First-principles data

Calculations on MnPo (P63/mmc) with r2SCAN yield a D_calc of 8.14 g/cm3, an E_compound − E_competing phases of -59 meV/atom and an E_coh of 2.99 eV/atom.

Calculations on a (101)-oriented surface of Rh2Ga9 (I4/m) with r2SCAN yield a work function of 4.43 eV.